Calculated properties

| Formula | Space group | System | Theory | Remark | Substitution energy E_sub [eV] |
|---|---|---|---|---|---|
| ScTlTe2 | R-3m | Sb substituting for Te, 1 in 14 | PBEsol | - | 1.18 |
| black P | - | chlorine substitutional (Cl_P), 1-in-24 replacement | HSE06+D3(BJ) | doubtful: it includes the strain energy of another functional's geometry | 2.34 |
| SrMg4Ge3 | P4/mmm, No. 123 | calcium incorporated on the strontium sublattice (Ca_Sr), 1-in-4 replacement | r2SCAN | - | 0.36 |
| TeAsCl | - | O substituting for Cl in a sheet, 1 in 12 | r2SCAN | doubtful: it includes the strain energy of another functional's geometry | 0.58 |
| Rb2KInF6 | I4/m | Si substituting for In, 1 in 4 | PBEsol | - | -1.24 |
| BaSi2 | R-3m, No. 166 | lanthanum incorporated on the barium sublattice (La_Ba), 1-in-8 replacement | r2SCAN | - | -0.46 |
| chalcopyrite CuInS2 | - | lithium incorporated on the copper sublattice (Li_Cu), 1-in-8 replacement | PET-OMAD-S (machine-learned potential) | - | -1.74 |
| MgHg2Zn2Se5 | I-4m2, No. 119 | indium incorporated on the zinc sublattice (In_Zn), 1-in-10 replacement | vdW-DF | doubtful: it includes the strain energy of another functional's geometry | 0.50 |
| Mg3Sn2ZnO6 | Pm, No. 6 | lead incorporated on the tin sublattice (Pb_Sn) (site 1 of 2), 1-in-4 replacement | LDA | doubtful: it includes the strain energy of another functional's geometry | 0.13 |
| Cd2Zn3S2Se3 | Imm2, No. 44 | indium incorporated on the zinc sublattice (In_Zn) (next to 2 S and 2 Se), 1-in-9 replacement | PBEsol | - | 1.39 |
| V4AgTe8 | I-4m2, No. 119 | selenium incorporated on the tellurium sublattice (Se_Te) (4-fold site), 1-in-16 replacement | HSE06 | doubtful: the cells may differ in a second way, such as a distortion that only some of them made, so their differences needn't come from the stated change | -0.45 |
| SrCaAg2 | P4/mmm, No. 123 | yttrium incorporated on the strontium sublattice (Y_Sr), 1-in-8 replacement | SevenNet-l3i5 (machine-learned potential) | - | 0.16 |
| MgTaN2 | I4_1/amd, No. 141 | oxygen incorporated on the nitrogen sublattice (O_N), 1-in-16 replacement | r2SCAN | - | -2.16 |
| Ti6RuAlC4 | P-6m2, No. 187 | tin incorporated on the aluminum sublattice (Sn_Al), 1-in-4 replacement | r2SCAN+D3(BJ)-ATM | - | -0.44 |
| Mg2Cd3HgTe6 | P-4m2, No. 115 | bismuth incorporated on the magnesium sublattice (Bi_Mg), 1-in-8 replacement | PBEsol | doubtful | 2.57 |
| ScNi2 | Fd-3m, No. 227 | magnesium incorporated on the scandium sublattice (Mg_Sc), 1-in-8 replacement | PBEsol | - | 0.66 |